DFT results

DFT-HSE06 run on LiH (Fm-3m) finished: computed band gap = 3.98 eV
DFT-PBEsol run on RuMo3Si8 (Cmmm), +2% uniaxial strain parallel to [010] finished: computed band gap = 0.00 eV